{"formula": "the gas-phase silylation RuCl2(CO)3 + SiH4 → Ru(SiH3)Cl(CO)3 + HCl", "xc": "ωB97X-D3(BJ)", "length of the newly formed Ru–Si bond in the first product [Å]": 2.33, "Mayer bond order between the newly bonded Ru and Si atoms in the first product": 1.00, "Hirshfeld charge of Ru in the first product [e]": 0.23, "newly formed H–Cl bond distance in product 2 [Å]": 1.28, "Mayer bond order between the newly bonded H and Cl atoms in the second product": 0.99}